Simulation summary

According to hybrid DFT (HSE06), ordered PbS0.75Se0.75Te0.5 (space group No. 156) has a calculated VBM–CBM gap of 0.00 eV.

According to hybrid DFT (HSE06), TiRu4Pt (space group F-43m) has a calculated VBM–CBM gap of 0.00 eV.

At the HISS level, ordered Ga0.75Al0.25Sb0.75As0.25 (space group No. 6) shows a calculated VBM–CBM gap of 0.56 eV.

According to GW (G₀W₀@HSE06), Bi2MgF8 (space group No. 12) has a calculated VBM–CBM gap of 8.04 eV.

According to AM05, Zn2Cu2La (space group No. 139) ((110) plane strained biaxially by +1%) has a calculated VBM–CBM gap of 0.00 eV.

According to TM, ordered Ti1.5Zr0.5CAs (space group No. 156) has a calculated VBM–CBM gap of 0.00 eV.

At the HISS level, Al2CuMo (space group No. 123) shows a calculated VBM–CBM gap of 0.00 eV.

At the DFT (r2SCAN) level, YScSb2 (space group R-3m) shows a calculated VBM–CBM gap of 0.00 eV.

According to HISS, ordered InP0.6Sb0.4 (space group No. 44) has a calculated VBM–CBM gap of 0.53 eV.

According to r2SCAN0, MgHg2STe2 (space group P3m1) has a calculated VBM–CBM gap of 1.44 eV.

According to DD-PBE0, SrO3 (space group No. 41) (at 15 GPa) has a calculated VBM–CBM gap of 6.44 eV.

According to hybrid DFT (HSE06), ordered Mg0.5Cd0.5Pd (space group No. 225) has a calculated VBM–CBM gap of 0.00 eV.

According to HSE06+D3, InSBr (space group C2/m) has a calculated VBM–CBM gap of 3.04 eV.

According to r2SCAN+SOC, Cu3Au-type Pt3V (uniaxially strained by +1.5% along [001]) has a calculated VBM–CBM gap of 0.00 eV.

According to DFT (LDA), carborundum (space group No. 187) (at 3 GPa) (remark: doubtful: the k-points may have missed a band edge, or a crossing of bands) has a calculated VBM–CBM gap of 1.05 eV. As measured, SiC (2H, P63mc) at ambient pressure has a band gap of 3.2 eV.

According to DFT (LDA), Pb7S2SeTe4 (space group No. 160) has a calculated VBM–CBM gap of 0.28 eV.

At the sX-LDA level, ordered In0.5Ga0.375Al0.125As (space group No. 115) (in the unit cell of In4Ga3AlSb8) shows a calculated VBM–CBM gap of 0.00 eV.

At the r2SCAN+SOC level, molybdenum monocarbide (space group No. 63) (in the unit cell of MoB) shows a calculated VBM–CBM gap of 0.00 eV. In the lab, unstrained MoC (phase not stated) shows a band gap of 0 eV (a metal, no gap).

According to revM06, Sr4Mg4Si3Ge (space group Pm) has a calculated VBM–CBM gap of 1.46 eV.

At the hybrid DFT (HSE06) level, silver zinc phosphate (space group No. 82) (+1.6% (001) biaxial strain, out-of-plane dimension fixed) shows a calculated VBM–CBM gap of 3.80 eV.

According to rev-vdW-DF2, AlTlCu2SeS3 (space group No. 1) (remark: doubtful: the gap is so narrow that the bands may be crossed or inverted) has a calculated VBM–CBM gap of 0.10 eV.

According to M06-SX, gallium mononitride has a calculated VBM–CBM gap of 3.58 eV. When it is measured, the band gap is 3.39 eV (2H, direct).

According to LDA+SOC, TaZr3C (space group No. 221) (in the unit cell of Ti3TaC) has a calculated VBM–CBM gap of 0.00 eV.

According to DFT (LDA), Al4Mn (space group No. 229) (in the unit cell of MnGa4) has a calculated VBM–CBM gap of 0.00 eV.

According to HSEsol, ScZrN (space group P-6m2) (-1.5% biaxial strain in the (11-20) plane) has a calculated VBM–CBM gap of 0.00 eV.

According to hybrid DFT (HSE06), LaTe2 (space group C2/m) (+1.5% uniaxial strain along [100]) has a calculated VBM–CBM gap of 1.00 eV.

At the B1WC level, calcia (space group No. 194) shows a calculated VBM–CBM gap of 4.62 eV. Experiment gives CaO (NaCl type, Fm-3m) a band gap of 7.0 eV (approximate value).

At the GW (G₀W₀@r2SCAN) level, Hg2Be3S5 (space group R3m) shows a calculated VBM–CBM gap of 1.96 eV.

According to DFT (LDA), GaFe3 (space group No. 71) (+2% axial strain along [010] at fixed cross-section) has a calculated VBM–CBM gap of 0.00 eV.

According to DFT (r2SCAN), Ag2Au (space group Immm) has a calculated VBM–CBM gap of 0.00 eV.

At the hybrid DFT (HSE06) level, KCdCl2Br (space group P4/mmm) shows a calculated VBM–CBM gap of 2.68 eV.

According to DD-PBE0, Sr2SeI2 (space group No. 164) (in the unit cell of Sr2TeI2) has a calculated VBM–CBM gap of 4.90 eV.